Calculated properties

DFT-r2SCAN predicts that Zr8Ti2Sb7 (P-31m) has a formation energy of -0.78 eV/atom. DFT-HSE06 predicts that Sr2Mn2OSe2F2 (I4/mmm) has a computed band gap of 2.74 eV. DFT-HSE06 gives MgAs2O6 (P-31m) a computed least direct gap of 5.41 eV. r2SCAN+rVV10 gives K2Ga2Sb2O7 (P-3m1) a volume of 17.7 Å³/atom.